With r²SCAN, we obtain for SrBa (P-3m1, no. 164) a calculated band gap of 0.00 eV.
With HSE06, we obtain for the Nb2MgS4 (100) surface (Pnnm, no. 58) (5.7 Å slab) a calculated band gap of 0.79 eV.
Calculations on the Co3Mn3Si2 (11-20) surface (R3m, no. 160) (5.9 Å slab) with HSE03 yield a calculated band gap of 0.00 eV.
With PBEsol, we obtain for the ZrAuInTe3 (010) surface (Cmcm, no. 63) (14.9 Å slab) a calculated band gap of 0.00 eV.
With HSE06, we obtain for GaZnNb (P4/nmm, no. 129) a calculated band gap of 0.00 eV.
With AM05, we obtain for a (100)-cut slab of Rh2V (ca. 10 Å thick, outermost rhodium exchanged for platinum) a calculated band gap of 0.00 eV.
Calculations on the (100) surface of IrPt (P4/nmm) (6.8 Å film) with r²SCAN yield a calculated band gap of 0.00 eV.
Calculations on a (110)-cut slab of BiAu (ca. 10 Å thick, outermost gold exchanged for silver) with r²SCAN yield a calculated band gap of 0.00 eV.
With DD-RSH-CAM, we obtain for PbBrI (P-62m, no. 189) a calculated band gap of 2.68 eV.
With HSE06, we obtain for Ag2Cr2SbS6 (C2/m, no. 12) a calculated band gap of 0.65 eV.
With HSE06, we obtain for a (101)-cut slab of Ag3Pd4 (approximately 8 Å thick, {771} in cubic notation) a calculated band gap of 0.00 eV.
With MVS, we obtain for the Zn2Hf3 (110) surface (P4/mmm, no. 123) (9.1 Å slab) a calculated band gap of 0.00 eV.
Calculations on ZnCdS2 (I-42d, no. 122) with HSE12s yield a calculated band gap of 2.72 eV.
With optB88-vdW, we obtain for the (110) surface of La3Cu (P4/mmm) (5.1 Å film) a calculated band gap of 0.00 eV.
Calculations on the TaCaN2 (10-10) surface (R-3m, no. 166) (4.5 Å slab) with HSE06 yield a calculated band gap of 0.00 eV.
With r2SCAN+D3(BJ)-ATM, we obtain for the GaZn2Y (10-10) surface (P6_3/mmc, no. 194) (7.4 Å slab) a calculated band gap of 0.00 eV.